Formula	Symmetry	Theory	Result
Ca9O12Sc2	C2/m, monoclinic	HSE06 hybrid DFT	net spin moment 0.00 Bohr magnetons per atom
MnSiTe3	P-31m, trigonal	r2SCAN meta-GGA	atomic volume 29.8 Å3/atom
SSbSc2 (111) surface	Pnma, orthorhombic	r2SCAN meta-GGA	E_surf 0.93 J m⁻²
SrCuZnGaS4	P31	HSE06 hybrid DFT	computed minimum vertical gap between the valence and conduction bands 2.76 eV
Hf2N3O2Ta	Cmcm, orthorhombic	r2SCAN meta-GGA	shear modulus 92 GPa; Young's modulus E 242 GPa
Zn4CrON4	I-4	r2SCAN+rVV10	atomic volume 11.2 Å3/atom
LaFeOsSi2	I-4m2	r2SCAN meta-GGA	maximum local moment m_max 2.33 μ_B; magnetization 0.00 T; magnitude of the spin polarization at the Fermi level 0.00 %; energy change from FM to the most stable non-FM ordering -63 meV per magnetic atom
Ba8O24Sb4Zr3	Cmmm, orthorhombic	r2SCAN meta-GGA	calculated density 6.51 g/cc; energy above the convex hull of competing phases 14 meV/atom; atomization energy per atom 5.71 eV per atom